DFT results

vdW-DF-cx gives monoclinic C6H6S6 (P21/c, monoclinic) (at p = 3 GPa) an electron effective mass m* of 1.39 m0.
r2SCAN gives Zr3Pt2NiGe3 (P3m1) an electron effective mass m* of 1.14 m0.